Calculated properties

1. montroydite (mercury oxide), Cd incorporated on the Hg sublattice (CdHg), 1 of 16 replaced: r²SCAN+D3(BJ) lattice constant a 6.663 Å, lattice constant b 5.477 Å, lattice constant c 3.516 Å, mean distance from the doped site to its 2 nearest neighbours 2.118 Å, change in volume per atom -1.403 %